PBEsol ΔSCF on r²SCAN+rVV10 geometries run on p(2×1)-O/Mo(110) (0.5 ML, threefold hollow), surface Mo atom (bonded to 2 O and 10 Mo, and to S of the adsorbate; 1.0 Å below the adsorbate-free surface's top heavy atom) beside intact adsorbed EtSH, coverage 0.89 per nm² (remark: its lab check passed, but had no case like this; at best metastable, as a reacted form is lower) finished: Fermi-referenced Mo 3d5/2 XPS binding energy calibrated to a single measured peak = 228.30 eV, XPS chemical shift of Mo 3d5/2 from the substrate component = 0.40 eV